{"formula": "hexagonal ordered InSe0.75S0.25", "sg": "P63mc, no. 186", "case": "free holes", "xc": "HSE06 + spin-orbit coupling", "Seebeck coefficient at 600 K (doping 1e+21 per cm³) [μV/K]": 28}